DFT results

compound & symmetry & functional & strongest infrared line wavenumber [cm^-1] & infrared intensity IIR of the strongest IR-active phonon [km/mol] & total IR intensity [km/mol] & largest ωLO among the polar modes [cm^-1] \\
\hline
VO2F & Cc & DFT-r2SCAN & 611 & 1331 & 6776 & 1049 \\
orthorhombic Na3POS3 & Cmc2_1, #36 & DFT-r2SCAN & 576 & 660 & 2618 & 1058 \\
monoclinic K3Gd(PO4)2 & P2_1/m, #11 & r2SCAN and HSE06 & 1005 & 1985 & 8340 & 1129 \\
TlPd3O4 & Fm-3m & DFT-r2SCAN & 607 & 1575 & 2059 & 626 \\
rhombohedral SrBiO3 & R-3, #148 & DFT-r2SCAN & 447 & 1513 & 5125 & 557 \\
tetragonal Li2PbGeS4 & I-42m, #121 & DFT-r2SCAN & 376 & 1665 & 3845 & 440 \\
triclinic ScAlV2O6 & P1, #1 & r2SCAN+U and HSE06 & 477 & 1726 & 10143 & 776 \\
orthorhombic Ba2FeSbS5 & Pnma, #62 & r2SCAN+rVV10 and PBEsol+U & 309 & 382 & 2962 & 402 \\
ZnMnAl4Se8 & C2 & r2SCAN and HSE06 & 321 & 1155 & 4198 & 399 \\
monoclinic Ga2Si2O7 & C2/m, #12 & DFT-r2SCAN & 887 & 1902 & 8879 & 1302 \\
orthorhombic Ba2YCr3O7 & Pmmm, #47 & r2SCAN+U and HSE06 & 342 & 2136 & 13694 & 687 \\
orthorhombic ZrSe3 & Cmcm, #63 & r2SCAN+rVV10 and r2SCAN & 188 & 472 & 662 & 303 \\
Ni2GeO4 & Fd-3m & PBEsol+U & 638 & 2043 & 4021 & 741 \\
monoclinic Bi3ScO6 & P2_1/c, #14 & DFT-r2SCAN & 313 & 2217 & 12499 & 596 \\
CaP2N4 & Cc & DFT-r2SCAN & 1071 & 1745 & 9356 & 1246 \\
monoclinic Mg(HSO4)2 & P2_1/c, #14 & DFT-r2SCAN & 3283 & 2753 & 10097 & 3358 \\
monoclinic Bi12MnO20 & C2, #5 & r2SCAN+U and PBEsol+U & 314 & 1987 & 34769 & 706 \\
trigonal Mo3Te4Se2 & P3m1, #156 & r2SCAN+rVV10 and r2SCAN & 241 & 302 & 678 & 337 \\
tetragonal Sr2MnO3F & P4/nmm, #129 & r2SCAN+U and HSE06 & 589 & 1938 & 5061 & 736 \\
inverse spinel NiAl2O4 & P4_122, #91 & r2SCAN+U and HSE06 & 473 & 897 & 4891 & 855 \\
tetragonal Na2BaPbO4 & I-42m, #121 & DFT-r2SCAN & 518 & 1009 & 3703 & 588 \\
rhombohedral Li3AlH6 & R-3, #148 & DFT-r2SCAN & 792 & 3351 & 15317 & 1574 \\
tetragonal ScGaMoO6 & P4_2nm, #102 & DFT-r2SCAN & 179 & 3275 & 14904 & 823 \\
Ca4MgNi3Si8O24 & C2 & r2SCAN+U and HSE06 & 870 & 4272 & 27997 & 1131 \\
K2TeO3 & P-3 & DFT-r2SCAN & 715 & 977 & 1765 & 772 \\
Ag2CrF5 & Immm & r2SCAN+U and HSE06 & 503 & 597 & 2044 & 624 \\
orthorhombic BaPr2Ti3O10 & Cmcm, #63 & DFT-r2SCAN & 182 & 4260 & 24045 & 879 \\
orthorhombic K2AgAs & Cmcm, #63 & r2SCAN+rVV10 and r2SCAN & 189 & 99.0 & 418 & 241 \\
monoclinic CdGeAsP & Cc, #9 & DFT-r2SCAN & 367 & 174 & 970 & 378 \\
hexagonal MoS2 & P-6m2, #187 & r2SCAN+rVV10 and r2SCAN & 384 & 25.5 & 42.6 & 473 \\
tetragonal Li3UO4 & I4/mmm, #139 & r2SCAN+U and HSE06 & 462 & 3101 & 6760 & 788 \\
orthorhombic MgScCrS4 & Imma, #74 & r2SCAN and PBEsol+U & 267 & 575 & 3560 & 413 \\